Computed values

## bare Mo(110), C atom (bonded to 3 H and Hf, and to 3 Mo of the surface) of intact adsorbed HfCp2Me2, coverage 0.89 per nm²
RPBE ΔSCF on r²SCAN+rVV10 geometries results
remark: not checked against measurements; partly dissociated, with a bond stretched by over 18%; at best metastable, as a reacted form is lower
core-level C 1s binding-energy shift (relative to C bonded to 3 H and Hf in gaseous HfCp2Me2, after adding the adsorbate-free surface's work function): 0.97 eV